Co2 Ga1 Y6 [Immm, orthorhombic] was studied in r2SCAN (remark: the magnetic order is undecided), where its largest atomic moment equals 1.16 μB, its magnetisation equals 0.00 T, its size of the spin polarisation at Fermi level equals 0.00 % and its lead of parallel spins over the best other order equals -2 meV per magnetic atom.

Within r2SCAN, Co6 Fe1 Mn5 [Cmmm, orthorhombic] is found to have a largest atomic moment of 3.18 μB and a magnetisation of 2.27 T.

Within r²SCAN+U, Cr1 Cu6 O8 [C2/m, monoclinic] (remark: the magnetic order is undecided) is found to have a largest atomic moment of 2.26 μB, a magnetisation of 0.00 T, a size of the spin polarisation at Fermi level of 0.00 % and a lead of parallel spins over the best other order of -66 meV per magnetic atom.

In experiments on O3 V2 (monoclinic, C2/c), the ordered moment is 1.2 μB (for V, low-temperature insulating phase). O3 V2 [Ibca, orthorhombic] was studied in r²SCAN+U (remark: the magnetic order is undecided), where its largest atomic moment equals 1.54 μB, its magnetisation equals 0.00 T and its lead of parallel spins over the best other order equals -3 meV per magnetic atom.